| Compound | Space group | System | Method | Remark | Result | expt. |
|---|---|---|---|---|---|---|
| TaNbCN | R3m | - | PBEsol | - | D(E) averaged from about 0.2 eV below to about 0.2 eV above E$_{F}$ 0.298 states/eV per atom; mean magnitude of the group velocity on the Fermi surface 7.869 10⁵ m/s | - |
| tetragonal IrPtCoAl$_{3}$ | No. 99 | - | PBE | - | D(E) averaged from about 0.2 eV below to about 0.2 eV above E$_{F}$ 0.375 states/eV per atom | - |
| rhombohedral ZrNb$_{3}$WC$_{5}$ | No. 160 | - | r2SCAN | - | D(E) averaged from about 0.2 eV below to about 0.2 eV above E$_{F}$ 0.300 states/eV per atom | - |
| cubic Fe | No. 225 | - | PBEsol | - | D(E) averaged from about 0.2 eV below to about 0.2 eV above E$_{F}$ 1.617 states/eV per atom; mean magnitude of the group velocity on the Fermi surface 3.797 10⁵ m/s; near-E$_{F}$ spin polarization -7.41 %; polycrystalline shear modulus in the Voigt-Reuss-Hill approximation 193.8 GPa; E$_{Hill}$ 482.1 GPa; elastic stiffness coefficient c$_{11}$ 471.8 GPa | Fe (Im-3m): shear modulus = 81.4 GPa (293 K), Young's modulus = 206 GPa (293 K) |
| cubic TiGe$_{2}$TaO$_{6}$ | No. 225 | - | optB86b-vdW | - | D(E) averaged from about 0.2 eV below to about 0.2 eV above E$_{F}$ 0.441 states/eV per atom | - |
| β-LiAl | Fd-3m | at 4 GPa | r2SCAN | - | D(E) averaged from about 0.2 eV below to about 0.2 eV above E$_{F}$ 0.120 states/eV per atom; melting temperature T$_{m}$ 1211 K | LiAl (Fd-3m) at ambient pressure: melting point = 700 °C |
| orthorhombic TiGaSb | No. 43 | - | LDA | - | D(E) averaged from about 0.2 eV below to about 0.2 eV above E$_{F}$ 0.390 states/eV per atom | - |
| hexagonal AgAl | No. 187 | +2% biaxial strain in (0001), no Poisson relaxation | PBE+SOC | - | D(E) averaged from about 0.2 eV below to about 0.2 eV above E$_{F}$ 0.262 states/eV per atom; mean magnitude of the group velocity on the Fermi surface 9.799 10⁵ m/s | - |
| cubic SrNbO$_{3}$ | - | -0.75% (001) biaxial strain | PBEsol | - | D(E) averaged from about 0.2 eV below to about 0.2 eV above E$_{F}$ 0.232 states/eV per atom; total energy per atom referenced to zero strain 1.891 meV/atom; average in-plane normal stress (+ tensile, − compressive) -3.167 GPa | - |
| orthorhombic Mo$_{2}$Pt$_{3}$Pd | No. 25 | - | vdW-DF2 | - | D(E) averaged from about 0.2 eV below to about 0.2 eV above E$_{F}$ 0.760 states/eV per atom | - |
| hexagonal TaP | No. 187 | +2.4% (0001) biaxial strain | r2SCAN | - | D(E) averaged from about 0.2 eV below to about 0.2 eV above E$_{F}$ 0.158 states/eV per atom; mean magnitude of the group velocity on the Fermi surface 4.270 10⁵ m/s; total energy per atom referenced to zero strain 18.07 meV/atom; average in-plane normal stress (+ tensile, − compressive) 7.472 GPa | - |
| monoclinic BaGa$_{2}$Al$_{2}$ | No. 12 | - | PBEsol | doubtful | D(E) averaged from about 0.2 eV below to about 0.2 eV above E$_{F}$ 0.280 states/eV per atom | - |
| tetragonal TaVSe$_{5}$ | No. 107 | - | PBE | - | D(E) averaged from about 0.2 eV below to about 0.2 eV above E$_{F}$ 0.700 states/eV per atom | - |
| tetragonal YTiGe | No. 129 | - | LDA | - | D(E) averaged from about 0.2 eV below to about 0.2 eV above E$_{F}$ 1.092 states/eV per atom | - |
| 1T-NbS$_{2}$ | - | - | r2SCAN+rVV10 | - | D(E) averaged from about 0.2 eV below to about 0.2 eV above E$_{F}$ 0.615 states/eV per atom; mean magnitude of the group velocity on the Fermi surface 4.382 10⁵ m/s | - |
| HfTaSn$_{2}$S$_{8}$ | - | two-dimensional structure, both in-plane lattice constants changed by -1.5% | LDA | - | D(E) averaged from about 0.2 eV below to about 0.2 eV above E$_{F}$ 0.131 states/eV per atom; total energy per atom referenced to zero strain 4.937 meV/atom; average in-plane stress (tensile positive) -1.480 N/m | - |